First-principles data

We ran r²SCAN on the (001) surface plane of tetragonal lithium copper tantalum selenide LiCu2TaSe4 [P-42m] and found that its E_vac − E_VBM is 3.79 eV.